formula	space group	case	method	result
Ni5Ru3Ge2Si2	P3m1	-	PBEsol	density 9.284 g/cm³; mean distance to the nearest neighbour 2.398 Å; lattice constant a 3.997 Å; lattice constant c 10.32 Å; mean distance from the Ru site to its first shell of neighbours 2.613 Å
Al2CuO2S2	Imma	under uniaxial strain of +1.5% in the [010] direction	SevenNet-l3i5 (machine-learned potential)	energy relative to the unstrained cell 0.723 meV/atom; uniaxial stress, positive in tension 1.188 GPa